Q: What does r2SCAN ΔSCF on r2SCAN+rVV10 geometries give for an Al atom (in C2H6Al; bonded to 2 C, and to 2 O of the surface) of reacted AlMe3 (split into C2H6Al (on O) and CH3 (on Al)) on amorphous Al2O3 with 7.2 OH groups/nm² (adsorption density 0.90 nm⁻²) (remark: its lab check passed, but had no case like this; one small patch, and a learned potential made the glass; the surface is metastable, as it has a lower form; its calibration, in a metal, may not carry over; other products may be lower)?
A: The BE(Al 2p3/2) relative to E_vac of the surface prior to adsorption (single-line experimental calibration) is 78.35 eV.